crystal & symmetry & theory & volume per atom [Å3/atom] \\
\hline
ordered Ta3.5Nb0.5N3 & No. 12 & HSEsol & 11.5 \\
La2Cu4P3 & No. 119 & DFT (r2SCAN) & 17.8 \\
PbCdBr2I2 & C2/m & rVV10 & 36.1 \\
InSiCN & No. 156 & WC & 12.5 \\
NbV2Ir5 & Amm2 & DFT (r2SCAN) & 14.3 \\
Zr3Rh2PdAlIn2 & No. 38 & hybrid DFT (HSE06) & 18.4 \\
HfPt2Au & No. 123 & DFT (r2SCAN) & 17.1 \\
CsRb2Ag3AsP & No. 160 & DFT (PBEsol) & 29.0 \\